Computed values

HSE06 run on α-molybdic oxide, O interstitial (Oᵢ) finished: (+2/+1) CTL above the VBM = 0.15 eV, (+2/+1) CTL below the CBM = 3.39 eV, (+1/0) CTL above the VBM = 1.84 eV, (+1/0) CTL below the CBM = 1.70 eV, (0/-2) CTL above the VBM = 3.13 eV, (0/-2) CTL below the CBM = 0.41 eV
HSE06 run on CdMg₂Te₅Zn₂ (I-4m2), substitutional Al on the Mg site (Al(Mg)) (remark: further charges may be stable) finished: (+1/-1) CTL above the VBM = 2.27 eV, (+1/-1) CTL below the CBM = 0.05 eV